Calculated properties

| formula | space group | system | theory | remark | shortest distance from F to its first shell of neighbours [Å] | longest distance from F to its first shell of neighbours [Å] |
|---|---|---|---|---|---|---|
| monoclinic LiSO3F | C2/m, No. 12 | - | r2SCAN+D3(BJ) | - | 1.571 | 1.571 |
| monoclinic rubidium beryllium fluoride RbBe2F5 | C2, No. 5 | - | r2SCAN meta-GGA | - | 1.489 | 1.577 |
| Cs5F4Cl | C2/m | - | r2SCAN meta-GGA | - | 2.943 | 3.349 |
| rhombohedral sodium iridium fluoride NaIrF6 | R-3, No. 148 | -1.5% axial strain in the [1-100] direction | r2SCAN meta-GGA | doubtful: the cells may be in different spin or electronic states, so their differences needn't come from the stated change | 1.880 | 1.905 |
| monoclinic YLu2F3Br6 | C2/m, No. 12 | - | r2SCAN+D3(BJ) | - | 2.117 | 2.154 |
| monoclinic TlSbF4 | C2, No. 5 | - | HSE06 hybrid DFT | - | 1.943 | 2.073 |